Calculated properties

| formula | space group | expt. | theory | bulk elastic modulus [GPa] |
|---|---|---|---|---|
| CuGe2P3 | Cc | CuGe2P3 (E1, F-43m): bulk modulus 86.7 GPa | r2SCAN | 90 |
| Cr2TiO5 | Cmcm | - | r²SCAN+U | 191 |
| Ba4PdPt3Si4 | R3 | - | PBEsol | 78 |
| V7Ir | I4/mmm | - | r2SCAN | 226 |
| Mg3Ti13C8 | Pm-3m | - | r2SCAN | 140 |
| Nb3Ni11TlSb2 | P4/mmm | - | r2SCAN | 85 |
| Na4O(OH)2 | I4/mmm | - | r²SCAN+rVV10 | 19 |
| NaBiNi2Te2 | P63/mmc | - | r2SCAN | 51 |
| ZrPtSn | F-43m | - | r²SCAN+rVV10 | 151 |
| InNbW3Se8 | P63/mmc | - | r2SCAN | 36 |
| Ca4CdO5 | I4/m | - | r²SCAN+rVV10 | 125 |
| YGaS2 | R-3m | - | r²SCAN+rVV10 | 48 |
| ZnIn2S4 | I-4 | - | r²SCAN+rVV10 | 42 |
| YPt4Al | I4/mmm | - | r2SCAN | 188 |
| Hg2ZnTe3 | Cc | - | r²SCAN+rVV10 | 46 |
| Sc4Hf4C6Bi | P2/m | - | r2SCAN | 119 |
| GaTeI | Pnma | - | r²SCAN+rVV10 | 19 |
| Ga2GeO5 | P-1 | - | r2SCAN | 157 |
| Ra4SnAs4 | P42/nmc | - | r²SCAN+rVV10 | 37 |
| Mn2NbGa | Cmcm | - | r2SCAN | 100 |
| Ti3WC4 | P63/mmc | - | PBEsol | 302 |
| KInTe2 | I4/mcm | - | r²SCAN+rVV10 | 22 |
| Ni3Pt2Ag2 | R-3m | - | r²SCAN+rVV10 | 196 |
| BaSr11Fe8O24 | Cm | - | r²SCAN+U | 120 |
| Ag2CuO4 | I41/a | - | r²SCAN+U+rVV10 | 119 |
| Mn3Pd | Pmmm | - | r2SCAN | 102 |
| USbSe | P4/nmm | - | r2SCAN | 69 |
| Sc5Zr7Ni8Cu4Sn12 | Pm | - | r2SCAN | 115 |
| Sr2Pt | Pnma | - | r2SCAN | 23 |
| K3Li6BaMn2O8 | C2/c | - | r²SCAN+U | 56 |
| Hf5NbC6 | P3112 | - | r2SCAN | 258 |
| LiSr7Ir16O48 | P31m | - | r2SCAN | 91 |